DFT results

When C on Si's site in zinc-blende GeSi (F-43m) (ordered model, neutral, 1e20 defects/cm³) is calculated with PBEsol (partly with r²SCAN force constants) + T-matrix and Boltzmann transport (remark: the same calculation in r2SCAN missed its lab check; the real, disordered material conducts heat much less well), the kL (T = 300 K, boundary scattering length 20 nm) is 7.77 W/mK, the kL (T = 300 K, boundary scattering length 100 nm) is 17.5 W/mK and the kL (T = 300 K, boundary scattering length 1000 nm) is 39.4 W/mK. When Pt(Si) in 4H-SiC (4H structure, h site of the Si sublattice, defect charge +2, 1 × 10^20 defects per cm³, scattering by free carriers omitted, mean over directions) is calculated with HSE06 (partly with r²SCAN force constants) + T-matrix and Boltzmann transport (remark: the same calculation in r2SCAN missed its lab check on dopants that give free carriers; the defect's scattering is probably a little low; from a small supercell, whose images affect the defect strongly), the kL (T = 300 K, boundary scattering length 20 nm) is 25.8 W/mK, the kL (T = 300 K, boundary scattering length 100 nm) is 55.4 W/mK and the kL (T = 300 K, boundary scattering length 1000 nm) is 86.3 W/mK. When La(Zn) in wurtzite ZnO (charge state +1, free-carrier scattering neglected, defect concentration 1 × 10²⁰ cm⁻³) is calculated with r²SCAN + T-matrix and Boltzmann transport (remark: this method missed its lab check on dopants that give free carriers; the defect's scattering is probably a little low), the in-plane (⊥ c) lattice thermal conductivity at 300 K is 24.9 W/mK and the lattice contribution to the thermal conductivity in the c direction at 300 K is 28.1 W/mK. We ran PBEsol (partly with r²SCAN force constants) + T-matrix and Boltzmann transport on C(Ga) in zincblende GaAs (neutral charge state, 1 unpaired electron, defect concentration 1 × 10²⁰ cm⁻³) (remark: the same calculation in r2SCAN missed its lab check; leaves out scattering by the defect's spin or reorientation; the change in the bonds probably reaches beyond the atoms calculated; from a small supercell, whose images affect the defect strongly) and found that its kL (T = 300 K, boundary scattering length 20 nm) is 5.05 W/mK, its kL (T = 300 K, boundary scattering length 100 nm) is 10.0 W/mK and its kL (T = 300 K, boundary scattering length 1000 nm) is 18.1 W/mK. When Sb on Zn's site in ZnInGaO4 (R3m) (ordered model, charge +3, no free-carrier scattering, 1e20 defects/cm³, averaged over directions) is calculated with r²SCAN + T-matrix and Boltzmann transport (remark: this method missed its lab check on dopants that give free carriers; the defect's scattering is probably a little low; the real, disordered material conducts heat much less well), the lattice thermal conductivity at 300 K with defect scattering from force-constant changes only is 18.7 W/mK. We ran r²SCAN + T-matrix and Boltzmann transport on O on C's site in C (Fd-3m) (charge -2, no free-carrier scattering) (remark: this method missed its lab check on dopants that give free carriers) and found that its κph (T = 300 K, n_def = 1 × 10¹⁷ cm⁻³) is 2330 W/mK, its phonon thermal conductivity at 300 K and a defect density of 1 × 10¹⁸ cm⁻³ is 2200 W/mK, its phonon contribution to the thermal conductivity at 300 K with 1 × 10¹⁹ defects per cm³ is 1550 W/mK, its lattice thermal conductivity at 300 K for a defect concentration of 1 × 10²⁰ cm⁻³ is 663 W/mK and its phonon thermal conductivity at 300 K and a defect density of 1 × 10²¹ cm⁻³ is 247 W/mK. When C(B) in c-BP (charge state +1, free-carrier scattering neglected, defect concentration 1 × 10²⁰ cm⁻³) is calculated with PBEsol (partly with r²SCAN force constants) + T-matrix and Boltzmann transport (remark: the same calculation in r2SCAN missed its lab check on dopants that give free carriers), the lattice thermal conductivity κL at 300 K in the mass-only approximation for defect scattering is 495 W/mK and the lattice thermal conductivity at 300 K with defect scattering from force-constant changes only is 466 W/mK. We ran PBEsol (partly with r²SCAN force constants) + Boltzmann transport (3- and 4-phonon scattering) on zincblende ZnSe (remark: only informally compared with measurements) and found that its κph at 300 K for monoisotopic material is 19.1 W/mK. We ran HSE06 (partly with r²SCAN force constants) + T-matrix and Boltzmann transport on Be(In) in zincblende InP (F-43m, #216) (-1 charge state, excluding phonon scattering by free carriers) (remark: the same calculation in r2SCAN missed its lab check on dopants that give free carriers; the defect's scattering is probably a little low) and found that its κph (T = 300 K, n_def = 1 × 10¹⁷ cm⁻³) is 71.6 W/mK, its phonon thermal conductivity at 300 K and a defect density of 1 × 10¹⁸ cm⁻³ is 70.3 W/mK, its phonon contribution to the thermal conductivity at 300 K with 1 × 10¹⁹ defects per cm³ is 61.1 W/mK, its lattice thermal conductivity at 300 K for a defect concentration of 1 × 10²⁰ cm⁻³ is 33.5 W/mK and its phonon thermal conductivity at 300 K and a defect density of 1 × 10²¹ cm⁻³ is 13.0 W/mK. We ran HSE06 (partly with r²SCAN force constants) + T-matrix and Boltzmann transport on Pt(Mg) in rocksalt MgO (+2 charge state, excluding phonon scattering by free carriers) (remark: the same calculation in r2SCAN missed its lab check on dopants that give free carriers; the defect's scattering is probably a little low) and found that its κph (T = 300 K, n_def = 1 × 10¹⁷ cm⁻³) is 54.8 W/mK, its phonon thermal conductivity at 300 K and a defect density of 1 × 10¹⁸ cm⁻³ is 54.4 W/mK, its phonon contribution to the thermal conductivity at 300 K with 1 × 10¹⁹ defects per cm³ is 51.2 W/mK, its lattice thermal conductivity at 300 K for a defect concentration of 1 × 10²⁰ cm⁻³ is 36.1 W/mK and its phonon thermal conductivity at 300 K and a defect density of 1 × 10²¹ cm⁻³ is 13.2 W/mK. When Li(i) in wurtzite AlN (P63mc, #186) (charge state +1, free-carrier scattering neglected, defect concentration 1 × 10²⁰ cm⁻³) is calculated with r²SCAN + T-matrix and Boltzmann transport (remark: this method missed its lab check on dopants that give free carriers; the defect's scattering is probably a little low), the in-plane (⊥ c) lattice thermal conductivity at 300 K is 249 W/mK and the lattice contribution to the thermal conductivity in the c direction at 300 K is 230 W/mK. We ran r²SCAN + T-matrix and Boltzmann transport on F(As) in zincblende AlAs (F-43m, #216) (1×10²⁰ cm⁻³ defects in the +2 charge state, F displaced from the lattice site on relaxation, without phonon–carrier scattering) (remark: this method missed its lab check on dopants that give free carriers; the defect's scattering is probably a little low) and found that its kL (T = 300 K, boundary scattering length 20 nm) is 5.71 W/mK, its kL (T = 300 K, boundary scattering length 100 nm) is 10.2 W/mK and its kL (T = 300 K, boundary scattering length 1000 nm) is 16.5 W/mK. When Cr(i) in cubic BAs (neutral defects at 1e20 cm⁻³) is calculated with PBEsol (partly with r²SCAN force constants) + T-matrix and Boltzmann transport (remark: the same calculation in r2SCAN missed its lab check; from a small supercell, whose images affect the defect strongly), the kL (T = 300 K, boundary scattering length 20 nm) is 14.8 W/mK, the kL (T = 300 K, boundary scattering length 100 nm) is 32.1 W/mK and the kL (T = 300 K, boundary scattering length 1000 nm) is 58.3 W/mK. When P(Si) in beta-Si3N4 (charge state +1, free-carrier scattering neglected, defect concentration 1 × 10²⁰ cm⁻³) is calculated with r²SCAN + T-matrix and Boltzmann transport (remark: this method missed its lab check on dopants that give free carriers; the defect's scattering is probably a little low; this method makes the pure crystal's conductivity far too high), the in-plane (⊥ c) lattice thermal conductivity at 300 K is 132 W/mK and the lattice contribution to the thermal conductivity in the c direction at 300 K is 301 W/mK. When P(O) in cubic In2O3 (1×10²⁰ cm⁻³ defects in the +1 charge state, P displaced from the lattice site on relaxation, without phonon–carrier scattering) is calculated with PBEsol (partly with r²SCAN force constants) + T-matrix and Boltzmann transport (remark: the same calculation in r2SCAN missed its lab check on dopants that give free carriers; the defect's scattering is probably a little low), the kL (T = 300 K, boundary scattering length 20 nm) is 3.02 W/mK, the kL (T = 300 K, boundary scattering length 100 nm) is 4.59 W/mK and the kL (T = 300 K, boundary scattering length 1000 nm) is 7.38 W/mK. When B(Be) in bromellite (BeO) (+1 charge state, excluding phonon scattering by free carriers, isotropic average) is calculated with HSE06 (partly with r²SCAN force constants) + T-matrix and Boltzmann transport (remark: the same calculation in r2SCAN missed its lab check on dopants that give free carriers; the defect's scattering is probably a little low), the κph (T = 300 K, n_def = 1 × 10¹⁷ cm⁻³) is 382 W/mK, the phonon thermal conductivity at 300 K and a defect density of 1 × 10¹⁸ cm⁻³ is 380 W/mK, the phonon contribution to the thermal conductivity at 300 K with 1 × 10¹⁹ defects per cm³ is 363 W/mK, the lattice thermal conductivity at 300 K for a defect concentration of 1 × 10²⁰ cm⁻³ is 275 W/mK and the phonon thermal conductivity at 300 K and a defect density of 1 × 10²¹ cm⁻³ is 149 W/mK.